Calculated properties

Task: estimate the HISS result for WMo2Cr in #123.
Answer: mean density of states in a window of roughly ±0.4 eV centred on E_F 0.357 states/eV per atom